compound	case	theory	remark	result
one excess H2O in molecular or dissociated (2 OH) form in a-InGaZnO (In/Ga/Zn = 5/1/6)	at a site beside a void where it rests at charge 0 as two hydroxyls, with O bonded to Zn at 2.06 Å, In at 2.23 Å, In at 2.42 Å, and O bonded to Zn at 1.93 Å, Zn at 1.98 Å, Zn at 2.13 Å, Fermi level at the conduction band minimum, against water vapour	DD-PBE0	a learned potential made the glass; not checked against measurements, and a related check on crystals missed; without dispersion; one site in one model	E_form, charge state 0 -1.51 eV
otherwise uncovered (101̄0) surface of In₀.₂₅Ga₀.₇₅N	reaction Mg(C5H5)2(g) + NH2* → NH(MgC5H5)* + C5H6(g) (exchange with a surface group; the two bonds swap partners) at a surface Ga atom, H on an adjacent N, 1.39 nm² surface cell	HSE06-D3(BJ)//r2SCAN+rVV10	not checked against measurements; a higher saddle may lie on the way; a lower path may exist; crowded by its periodic images; one random arrangement of the alloy; the saddle covers only a later part of the step	activation barrier relative to the start of the reaction pathway 1.85 eV; relative energy of the transition state (zero = separated reactants) -1.15 eV; energy barrier of the reverse surface reaction, from adsorbed products 0.51 eV